Calculations on the Mg_Zn defect in magnesium zinc selenide (MgZnSe2) (R3m) (at the allowed chemical potentials that minimize its formation energy) with r2SCAN+rVV10 with HSE06 band edges yield a defect formation energy of the 0 charge state for E_F at the valence band edge of -0.01 eV.

With HSE06, we obtain for the Ga_Be defect in Al2 Be1 N4 Si1 (I-42m) a (+1/0) donor level above the valence band of 4.62 eV and a (+1/0) donor level below the conduction band of 0.07 eV.